{"compound": "BeTiIrGa", "space_group": "F-43m", "method": "PET-OMAD-S (machine-learned potential)", "formation energy per atom [eV per atom]": -0.5}
{"compound": "Na2MgSnS4", "space_group": "I-42m", "method": "LDA", "mean atomic volume [Å³/atom]": 20}